First-principles data

Task: estimate the r2SCAN+rVV10 on r2SCAN geometries result for (110) cleavage of cubic CoSi₂ [Fm3̄m, #225] (fluorite structure, cleaved between atomic layers 1.88 Å apart, both surfaces terminated by Co and Si) (remark: not checked against measurements).
Answer: relaxed W_sep (1×1 cell, total for the two surfaces) 4.38 J/m², unrelaxed work of separation (both surfaces combined) 4.45 J/m² and maximum traction under rigid separation (estimated at the r2SCAN peak-traction opening) 32.4 GPa

Q: What does PBEsol on rescaled r2SCAN geometries give for (210) cleavage of cubic Si [Fd3̄m, #227] (bulk interplanar distance at the cut d = 0.61 Å) (remark: not checked against measurements; may be of another magnetic state)?
A: The relaxed W_sep (1×1 cell, total for the two surfaces) is 3.13 J/m², the unrelaxed work of separation (both surfaces combined) is 4.29 J/m² and the maximum traction under rigid separation (estimated at the r2SCAN peak-traction opening) is 28.7 GPa.

Task: estimate the r2SCAN+rVV10 on r2SCAN geometries result for (110) cleavage of cubic TiN [Fm3̄m, #225] (cleaved with a step, in-plane cell dimensions 4.23 × 5.98 Å) (remark: not checked against measurements; r2SCAN probably overstates the clean faces' magnetism).
Answer: ideal work of separation to form two relaxed surfaces in the most favorable configuration found with r2SCAN 5.20 J/m²

Q: What does PBEsol on rescaled r2SCAN geometries give for brittle cleavage on a (110) plane containing an interstitial hydrogen layer in cubic Mo [Im3̄m, #229] (hydrogen sheet concentration 3.56/nm², equivalent to 1 in every 4 primitive planar cells, neutral supercell, split at an interlayer distance of 2.23 Å) (remark: not checked against measurements)?
A: The ideal work of separation to form two relaxed surfaces is 5.47 J/m².

Task: estimate the RPBE on rescaled r2SCAN geometries result for decohesion at a (111) layer of ruthenium atoms substituting for copper in cubic Cu [Fm3̄m, #225] (ruthenium sheet concentration 4.52/nm², equivalent to 1 in every 4 primitive planar cells, neutral supercell, split at an interlayer distance of 2.06 Å) (remark: not checked against measurements).
Answer: ideal work of separation to form two relaxed surfaces 2.51 J/m²

Task: estimate the PBEsol on rescaled r2SCAN geometries result for (311) cleavage of cubic MgO [Fm3̄m, #225] (cut with steps, periodic cell with sides 5.14 and 5.93 Å and included angle 107°) (remark: not checked against measurements; may depend on the slab's thickness).
Answer: ideal work of separation to form two relaxed surfaces in the most favorable configuration found with r2SCAN 4.33 J/m²

Task: estimate the r2SCAN+rVV10 on r2SCAN geometries result for decohesion at a (111) layer of scandium atoms substituting for aluminum in cubic Al [Fm3̄m, #225] (scandium sheet concentration 3.63/nm², equivalent to 1 in every 4 primitive planar cells, neutral supercell, split at an interlayer distance of 2.30 Å) (remark: not checked against measurements).
Answer: ideal work of separation to form two relaxed surfaces 2.25 J/m²

Q: What does r2SCAN meta-GGA give for (011̄2) cleavage of hexagonal AlN [P6₃mc, #186] (wurtzite structure, with a stepped cut in a cell of 6.21 × 7.96 Å at 67°) (remark: not checked against measurements; may depend on the slab's thickness)?
A: The ideal work of separation to form two relaxed surfaces in the most favorable configuration found with r2SCAN is 6.36 J/m².

Q: What does r2SCAN+rVV10 on rescaled PBEsol geometries give for decohesion at a (0001) layer of palladium atoms substituting for cobalt in hexagonal Co [P6₃/mmc, #194] (palladium sheet concentration 4.78/nm², equivalent to 1 in every 4 primitive planar cells, neutral supercell, split at an interlayer distance of 1.98 Å) (remark: not checked against measurements)?
A: The ideal work of separation to form two relaxed surfaces is 4.61 J/m².

Task: estimate the PBEsol on rescaled r2SCAN geometries result for (111) cleavage of cubic NiAl [Pm3̄m, #221] (cleavage between adjacent Ni and Al planes spaced 0.83 Å apart) (remark: not checked against measurements).
Answer: relaxed W_sep (1×1 cell, total for the two surfaces) 4.56 J/m², unrelaxed work of separation (both surfaces combined) 4.89 J/m² and maximum traction under rigid separation (estimated at the r2SCAN peak-traction opening) 27.9 GPa

Task: estimate the r2SCAN meta-GGA result for cleavage on the (001) plane of HfO2 [P21/c] (baddeleyite structure, axes a < b < c, β = 100°, cut between atomic planes 0.21 Å apart, with O outermost on both sides) (remark: not checked against measurements).
Answer: relaxed W_sep (1×1 cell, total for the two surfaces) 3.59 J/m², unrelaxed work of separation (both surfaces combined) 4.97 J/m², critical cleavage stress σc for rigid separation 38.2 GPa, crack opening at the maximum of the traction–separation curve 0.49 Å and ideal work of separation per severed bond (no relaxation) 0.91 eV

Q: What does r2SCAN+rVV10 on r2SCAN geometries give for (100) cleavage of tetragonal NbAl₃ [I4/mmm, #139] (D022 structure, cut between atomic planes 1.92 Å apart, with Nb and Al outermost on both sides) (remark: not checked against measurements)?
A: The relaxed W_sep (1×1 cell, total for the two surfaces) is 4.73 J/m², the unrelaxed work of separation (both surfaces combined) is 4.81 J/m² and the maximum traction under rigid separation (estimated at the r2SCAN peak-traction opening) is 32.2 GPa.

Task: estimate the r2SCAN+rVV10 on r2SCAN geometries result for (100) cleavage of tetragonal MoSi₂ [I4/mmm, #139] (C11b-type, cleavage between two mixed Mo–Si planes spaced 1.60 Å apart) (remark: not checked against measurements).
Answer: relaxed W_sep (1×1 cell, total for the two surfaces) 6.21 J/m², unrelaxed work of separation (both surfaces combined) 6.50 J/m² and maximum traction under rigid separation (estimated at the r2SCAN peak-traction opening) 43.8 GPa

Task: estimate the RPBE on rescaled r2SCAN geometries result for (110) cleavage of cubic Pt [Fm3̄m, #225] (cleaved with a step, in-plane cell dimensions 2.79 × 7.88 Å) (remark: not checked against measurements).
Answer: ideal work of separation to form two relaxed surfaces in the most favorable configuration found with r2SCAN 2.92 J/m²

Task: estimate the r2SCAN meta-GGA result for cleavage through a sheet of As on Rh sites in the (111) plane of Rh [Fm-3m] (4.0 As per nm² or 1 per 4 primitive cells of the plane, neutral cell, cut between atomic planes 2.19 Å apart) (remark: not checked against measurements).
Answer: ideal work of separation to form two relaxed surfaces 3.68 J/m²

Q: What does RPBE on rescaled r2SCAN geometries give for decohesion at a (0001) layer of copper atoms substituting for ruthenium in hexagonal Ru [P6₃/mmc, #194] (copper sheet concentration 3.95/nm², equivalent to 1 in every 4 primitive planar cells, neutral supercell, split at an interlayer distance of 2.13 Å) (remark: not checked against measurements)?
A: The ideal work of separation to form two relaxed surfaces is 4.26 J/m².

Q: What does r2SCAN meta-GGA give for fcc rhodium(111) electrodes sandwiching roughly 10 Å of melt-quenched Ta₃SiN₂ (lowest total energy of 3 small trial structures, bottom layer first, close-packed directions parallel, both leads aligned with one another) (remark: this method missed its lab check; a learned potential made the glass; the parted faces rebuild)?
A: The relaxed W_sep at the weakest rigid cut is 3.44 J/m².

Task: estimate the PBEsol on rescaled r2SCAN geometries result for cleavage on the (0001) plane of WC [P-6m2] (WC-type structure, with a stepped cut in a cell of 5.82 × 5.82 Å at 60°) (remark: not checked against measurements).
Answer: ideal work of separation to form two relaxed surfaces in the most favorable configuration found with r2SCAN 7.97 J/m²

Q: What does RPBE on rescaled r2SCAN geometries give for (110) cleavage of cubic ZrC [Fm3̄m, #225] (cleaved between atomic layers 1.67 Å apart, each surface terminated by both Zr and C) (remark: not checked against measurements)?
A: The relaxed W_sep (1×1 cell, total for the two surfaces) is 6.06 J/m², the unrelaxed work of separation (both surfaces combined) is 6.62 J/m² and the maximum traction under rigid separation (estimated at the r2SCAN peak-traction opening) is 40.7 GPa.

Task: estimate the RPBE on rescaled r2SCAN geometries result for (110) cleavage of cubic PtAl₂ [Fm3̄m, #225] (fluorite structure, cleaved between atomic layers 2.09 Å apart, both surfaces terminated by Pt and Al) (remark: not checked against measurements).
Answer: relaxed W_sep (1×1 cell, total for the two surfaces) 2.40 J/m², unrelaxed work of separation (both surfaces combined) 2.48 J/m² and maximum traction under rigid separation (estimated at the r2SCAN peak-traction opening) 17.6 GPa

Task: estimate the r2SCAN+rVV10 on r2SCAN geometries result for (211) cleavage of cubic BaF₂ [Fm3̄m, #225] (fluorite structure, cleaved between atomic layers 1.26 Å apart, both surfaces terminated by Ba and F) (remark: not checked against measurements).
Answer: relaxed W_sep (1×1 cell, total for the two surfaces) 1.278 J/m², unrelaxed work of separation (both surfaces combined) 2.13 J/m² and maximum traction under rigid separation (estimated at the r2SCAN peak-traction opening) 10.0 GPa

Q: What does r2SCAN+rVV10 on r2SCAN geometries give for (110) cleavage of tetragonal MgF₂ [P4₂/mnm, #136] (structure type: rutile, bulk interlayer distance at the cut: 0.69 Å, termination: F on each side) (remark: not checked against measurements)?
A: The relaxed W_sep (1×1 cell, total for the two surfaces) is 1.837 J/m², the unrelaxed work of separation (both surfaces combined) is 2.22 J/m² and the maximum traction under rigid separation (estimated at the r2SCAN peak-traction opening) is 15.9 GPa.

Q: What does r2SCAN meta-GGA give for the hcp Ru(0001) / about 10 Å of melt-quenched Ta / hcp Ru(0001) junction (mean over 3 small models, layers listed bottom up, close-packed rows aligned) (remark: this method missed its lab check; a learned potential made the glass; the parted faces rebuild; it has moments that may be an artifact)?
A: The relaxed W_sep at the weakest rigid cut is 4.29 J/m².

Q: What does PBEsol on rescaled r2SCAN geometries give for cleavage on the (111) plane of Au [Fm-3m] (cut between atomic planes 2.38 Å apart) (remark: not checked against measurements)?
A: The relaxed W_sep (1×1 cell, total for the two surfaces) is 1.98 J/m², the unrelaxed work of separation (both surfaces combined) is 1.985 J/m² and the maximum traction under rigid separation (estimated at the r2SCAN peak-traction opening) is 15.5 GPa.

Q: What does r2SCAN meta-GGA give for the C54 TiSi2(001) / about 10 Å of melt-quenched TiN / C54 TiSi2(001) junction (mean of 3 small samples, listed from the bottom up, close-packed rows parallel, with a the shortest axis and c the longest) (remark: this method missed its lab check; a learned potential made the glass; the parted faces rebuild)?
A: The relaxed W_sep at the weakest rigid cut is 2.21 J/m².

Task: estimate the HSE06 on r2SCAN geometries result for (101̄1) cleavage of hexagonal SiC [P6₃mc, #186] (4H, interlayer spacing 0.48 Å at the cut, complementary Si- and C-terminated faces) (remark: not checked against measurements; may depend on the slab's thickness).
Answer: relaxed W_sep (1×1 cell, total for the two surfaces) 6.74 J/m²

Task: estimate the PBEsol on rescaled r2SCAN geometries result for cleavage on the (111) plane of NbC [Fm-3m] (with a stepped cut in a cell of 6.34 × 6.34 Å at 60°) (remark: not checked against measurements).
Answer: ideal work of separation to form two relaxed surfaces in the most favorable configuration found with r2SCAN 6.54 J/m²

Q: What does RPBE give for the bcc Mo(110) / about 4 Å of melt-quenched Mo2O5 / bcc Mo(110) junction (the lowest in energy of 3 small samples, listed from the bottom up, close-packed rows parallel) (remark: the same calculation in r2SCAN missed its lab check; a learned potential made the glass; the film has reacted with the leads; a small or negative work is unsure)?
A: The relaxed W_sep at the weakest rigid cut is -0.05 J/m².

Task: estimate the PBEsol on rescaled r2SCAN geometries result for cleavage on the (111) plane of RuAl [Pm-3m] (cut between atomic planes 0.86 Å apart, with Ru outermost on one side and Al on the other) (remark: not checked against measurements; may be of another magnetic state).
Answer: relaxed W_sep (1×1 cell, total for the two surfaces) 6.35 J/m², unrelaxed work of separation (both surfaces combined) 6.55 J/m² and maximum traction under rigid separation (estimated at the r2SCAN peak-traction opening) 35.8 GPa

Q: What does r2SCAN meta-GGA give for (100) cleavage of cubic Al₃Sc [Pm3̄m, #221] (L12 structure, cut between atomic planes 2.04 Å apart, with Al and Sc outermost on one side and Al on the other) (remark: not checked against measurements)?
A: The relaxed W_sep (1×1 cell, total for the two surfaces) is 2.89 J/m², the unrelaxed work of separation (both surfaces combined) is 2.92 J/m², the critical cleavage stress σc for rigid separation is 21.7 GPa, the crack opening at the maximum of the traction–separation curve is 0.67 Å and the ideal work of separation per severed bond (no relaxation) is 0.38 eV.

Task: estimate the r2SCAN+rVV10 on r2SCAN geometries result for (100) cleavage of cubic NaCl [Fm3̄m, #225] (cleaved between atomic layers 2.80 Å apart, each surface terminated by both Na and Cl) (remark: not checked against measurements).
Answer: relaxed W_sep (1×1 cell, total for the two surfaces) 0.564 J/m², unrelaxed work of separation (both surfaces combined) 0.576 J/m² and maximum traction under rigid separation (estimated at the r2SCAN peak-traction opening) 4.10 GPa

Q: What does r2SCAN meta-GGA give for cleavage on the (100) plane of Ir [Fm-3m] (cut between atomic planes 1.92 Å apart) (remark: not checked against measurements)?
A: The relaxed W_sep (1×1 cell, total for the two surfaces) is 6.35 J/m², the unrelaxed work of separation (both surfaces combined) is 6.64 J/m², the critical cleavage stress σc for rigid separation is 48.5 GPa, the crack opening at the maximum of the traction–separation curve is 0.52 Å and the ideal work of separation per severed bond (no relaxation) is 0.77 eV.